First-principles data

HSE06 on r2SCAN geometries run on InGaZnO4 in a low-density amorphous state at 5.24 g/cm³, O atom (bonded to 2 In and 1 Ga; 3.75 Å from the defect) at interstitial H (charge -1; as a hydroxyl; nearest metals Ga at 2.5 Å, In at 2.8 Å, Zn at 3.1 Å, Ga at 3.2 Å and Zn at 5.4 Å) (remark: such values missed their lab check; a learned potential made the glass; it may ionize in a larger cell; metals trap two of the electrons, and in HSE06 such forms are almost never as stable as charge +1; includes a lasting rearrangement of the glass) finished: electric quadrupole coupling constant C_Q of the O-17 nucleus = 4.68 MHz
r2SCAN with semicore states run on amorphous Ga2O3 (a-Ga2O3), O atom (bonded to 3 Ga at 1.86 to 1.89 Å) (the 3rd highest in coupling of 3 such), melt-quench model no. 1, without defects (remark: such values missed their lab check; a learned potential made the glass) finished: electric quadrupole coupling constant C_Q of the O-17 nucleus = 5.41 MHz
r2SCAN run on amorphous In-Ga-Zn-O (In:Ga:Zn = 2:1:1), O atom (bonded to 1 In, 1 Ga and 1 Zn; 3.54 Å from the defect) at an O vacancy (charge 0; the missing O was bonded to 3 In and 1 Zn; nearest metals Zn at 1.7 Å, In at 1.8 Å, In at 2.2 Å, In at 2.6 Å and Zn at 3.5 Å) (remark: such values missed their lab check; a learned potential made the glass) finished: electric quadrupole coupling constant C_Q of the O-17 nucleus = 5.42 MHz, quadrupolar asymmetry = 0.12
r2SCAN with semicore states run on amorphous In2O3 (a-In2O3), O atom (bonded to 4 In at 2.15 to 2.30 Å), melt-quench model no. 1, without defects (remark: such values missed their lab check; a learned potential made the glass) finished: electric quadrupole coupling constant C_Q of the O-17 nucleus = 2.73 MHz